Q: What does r2SCAN+rVV10 give for ZnCl2 on α-cristobalite SiO2(101) with 4.9 single silanols per nm² (molecular adsorption, coverage 0.61 nm⁻²) (remark: this method missed its lab check)?
A: The adsorbate binding energy Eb (more negative = stronger binding) is -1.39 eV.

Q: What does rev-vdW-DF2 give for CH3CH(CH3)NH2 on Al/Ni-terminated NiAl(110) (remark: this method missed its lab check)?
A: The adsorption energy ΔE_ads (exothermic negative) is -1.15 eV and the formation energy w.r.t. CH4(g) + NH3(g) + H2(g) is 0.93 eV.

Task: estimate the RPBE//rev-vdW-DF2 result for CH2CHI adsorbed on Pt(111) (remark: the same calculation in rev-vdW-DF2 missed its lab check).
Answer: adsorption energy ΔE_ads (exothermic negative) -0.87 eV and formation energy w.r.t. CH4(g) + HI(g) + H2(g) 2.18 eV

Q: What does rev-vdW-DF2 give for HI adsorbed on Ru(0001), with a full layer of H in fcc hollows (coverage 0.99 per nm², intact) (remark: not checked against measurements)?
A: The adsorbate binding energy Eb (more negative = stronger binding) is -0.22 eV.

Q: What does ωB97M-V//r2SCAN+rVV10 give for PH3 adsorbed on bare MgO(100) (coverage 0.71 per nm², intact) (remark: not checked against measurements)?
A: The adsorbate binding energy Eb (more negative = stronger binding) is -0.34 eV.

Task: estimate the vdW-DF2 result for acetic acid adsorbed on TiN(111), with a full layer of O in the places of the next N (coverage 1.08 per nm², intact) (remark: not checked against measurements; an idealized termination; at best metastable, as a reacted form is lower in r2SCAN+rVV10; a bond of the surface opens).
Answer: adsorbate binding energy Eb (more negative = stronger binding) -1.24 eV

Q: What does optB88-vdW//rev-vdW-DF2 give for Al(CH2CHCH2)Cl2 on Al/Ir-terminated IrAl(110) (remark: the same calculation in rev-vdW-DF2 missed its lab check)?
A: The adsorption energy ΔE_ads (exothermic negative) is -2.77 eV and the E_form using solid Al and CH4, HCl and H2 gases as references is -1.81 eV.

Q: What does rev-vdW-DF2//r2SCAN+rVV10 give for Si(OEt)4 adsorbed on bare amorphous InGaZnO4 (molecular adsorption, coverage 0.86 nm⁻²) (remark: not checked against measurements; one small patch, and a learned potential made the glass; at best metastable, as a reacted form is lower in r2SCAN+rVV10)?
A: The adsorbate binding energy Eb (more negative = stronger binding) is -1.94 eV.

Task: estimate the optB88-vdW//rev-vdW-DF2 result for Si2H6(ad) on a Rh(111) slab preloaded with 1.3 acac ligands per nm² (1.57 nm² cell, acac: acetylacetonate) (remark: the same calculation in rev-vdW-DF2 missed its lab check on clean surfaces; an adsorbed state may be short-lived; only a state on top of the layer, and a chemisorbed one may have been missed; it may split as it lands).
Answer: adsorption energy ΔE_ads (exothermic negative) -0.35 eV

Q: What does rev-vdW-DF2//r2SCAN+rVV10 give for N2H4 on a Si(100)-(2×1) slab whose dimers each hold one NH2 and one H, with all NH2 on the same side of the row (molecular adsorption, coverage 0.85 nm⁻²) (remark: not checked against measurements)?
A: The adsorbate binding energy Eb (more negative = stronger binding) is -0.47 eV.

Task: estimate the rev-vdW-DF2 result for SiHCl3 on Co/Si-terminated CoSi2(110) (remark: this method missed its lab check; some starts fell apart, so it may be short-lived).
Answer: adsorption energy ΔE_ads (exothermic negative) -0.43 eV and formation energy w.r.t. HCl(g) + SiH4(g) + H2(g) -2.85 eV

Q: What does HSE06-D3//r2SCAN+rVV10 give for PhSH adsorbed on amorphous Al2O3 with 7.2 OH per nm² (molecular adsorption, coverage 0.90 nm⁻²) (remark: not checked against measurements; one small patch, and a learned potential made the glass; the surface is metastable, as it has a lower form)?
A: The adsorbate binding energy Eb (more negative = stronger binding) is -1.21 eV.

Task: estimate the RPA+rSE@PBEsol//r2SCAN+rVV10 result for AlCl3 adsorbed on GaN(0001), with NH2 on three in four of the top Ga atoms and NH3 on the rest (coverage 0.95 per nm², intact) (remark: not checked against measurements; the slab has an unscreened polarization field; counts from the monomer, though the vapour can be largely dimers).
Answer: adsorbate binding energy Eb (more negative = stronger binding) -1.76 eV

Q: What does RPBE-D3//r2SCAN+rVV10 give for F on the clean (-111) surface of monoclinic HfO2 (surface concentration 0.76E14 cm-2) (remark: not checked against measurements)?
A: The adsorbate binding energy Eb (more negative = stronger binding) is -2.83 eV and the E_ads (vs. ½ F2) is -1.85 eV.

Task: estimate the RPBE//rev-vdW-DF2 result for MoO2I2 adsorbed on Mo(110) precovered with 8.9 C per nm² (1.12 nm² cell) (remark: the same calculation in rev-vdW-DF2 missed its lab check on clean surfaces; the surface itself rearranges; the layer rearranges into a higher form than its reference, and a lower one may exist; it may split as it lands; the layer has a lower arrangement that the search missed; may include a further rebuilding of the surface).
Answer: adsorption energy ΔE_ads (exothermic negative) -4.48 eV

Task: estimate the r2SCAN+rVV10//rev-vdW-DF2 result for Al(CH3CH(CH2)CH3)3 adsorbed on Al-terminated RuAl(100) precovered with 14.9 Al per nm² (A = 1.61 nm²) (remark: the same calculation in rev-vdW-DF2 missed its lab check on clean surfaces; an adsorbed state may be short-lived; the layer is metastable).
Answer: adsorption energy ΔE_ads (exothermic negative) -1.16 eV

Task: estimate the HSE06-D3//r2SCAN+rVV10 result for trimethylaluminum, Al(CH3)3, on Ge(111) with a single Cl atop each top-layer Ge (molecular adsorption, coverage 0.80 nm⁻²) (remark: not checked against measurements; counts from the monomer, though the vapour can be largely dimers).
Answer: adsorbate binding energy Eb (more negative = stronger binding) -0.41 eV

Q: What does RPBE//rev-vdW-DF2 give for atomic Cl adsorbed on N-terminated ε-TaN(10-11) (remark: the same calculation in rev-vdW-DF2 missed its lab check)?
A: The adsorption energy ΔE_ads (exothermic negative) is -4.26 eV and the formation energy referenced to gas-phase HCl and H2 is -2.06 eV.

Task: estimate the r2SCAN+rVV10 result for Mo(CO)6 on β-Si3N4(0001) with surface coverages of 6.0 NH2/nm² and 6.0 NH/nm² (molecular adsorption, coverage 0.67 nm⁻²) (remark: not checked against measurements).
Answer: adsorbate binding energy Eb (more negative = stronger binding) -0.43 eV

Q: What does rev-vdW-DF2 give for CH3 adsorbed on Ir(111) precovered with 5.8 I per nm² (1.03 nm² cell) (remark: this method missed its lab check on clean surfaces)?
A: The adsorption energy ΔE_ads (exothermic negative) is -2.15 eV and the adsorption energy relative to that on the clean surface (positive = destabilized) is 0.07 eV.

Task: estimate the HSE06-D3//r2SCAN+rVV10 result for CF2* on rutile TiO2(110) chlorinated with 2.6 on-top and 2.6 bridging Cl per nm² (molecular adsorption, coverage 0.87 nm⁻²) (remark: not checked against measurements; the program warned about an electronic state; the gap nearly closes, so it's sensitive to the cell and method; depends on the slab's thickness; a bond of the surface opens).
Answer: adsorbate binding energy Eb (more negative = stronger binding) -1.07 eV

Q: What does RPBE-D3//r2SCAN+rVV10 give for SiMe3(NEt2) adsorbed on bare monoclinic WO3(001) (molecular adsorption, coverage 0.92 nm⁻²) (remark: not checked against measurements; the gap nearly closes, so it's sensitive to the cell and method; at best metastable, as a reacted form is lower in r2SCAN+rVV10)?
A: The adsorbate binding energy Eb (more negative = stronger binding) is -1.12 eV.

Task: estimate the rev-vdW-DF2 result for SiH3Cl adsorbed on Si-terminated MnP-type RhSi(011) (axes b < a < c) (remark: this method missed its lab check; some starts fell apart, so it may be short-lived).
Answer: adsorption energy ΔE_ads (exothermic negative) -0.61 eV and formation energy w.r.t. SiH4(g) + HCl(g) + H2(g) -1.37 eV

Q: What does RPA@PBEsol//r2SCAN+rVV10 give for AlMe3 adsorbed on 4H-SiC(0001), with one H on each top Si atom (molecular adsorption, coverage 1.02 nm⁻²) (remark: not checked against measurements; counts from the monomer, though the vapour can be largely dimers)?
A: The adsorbate binding energy Eb (more negative = stronger binding) is -0.25 eV.

Q: What does r2SCAN+rVV10 give for CF3COOH adsorbed on Si0.5Ge0.5(100)-(2×1), with one H on each dimer atom (coverage 0.82 per nm², intact) (remark: not checked against measurements; one random arrangement of the alloy; at best metastable, as a reacted form is lower in r2SCAN+rVV10)?
A: The adsorbate binding energy Eb (more negative = stronger binding) is -0.38 eV.